Crystal & Functional & Coordination bond length Sc-Si, central atom to ligand [Å] & Coordination bond length Sc-Cl, central atom to ligand [Å] & Intrinsic atomic orbital charge on the central Sc [e] & net Bader charge on the Sc center [e] \\
\hline
gaseous Sc(SiH3)Cl2 & PBE0-D3(BJ) & 2.713 & 2.269 & 1.28 & 1.89 \\